Calculated properties

* Pd4Au3Hg [Im-3m], (110) surface: RPBE adsorption energy of O by RPBE 2.19 eV
* hexagonal Zr₄Re₅Tc₃(101̄0) [P6̄m2]: RPBE adsorption energy of O by RPBE -2.53 eV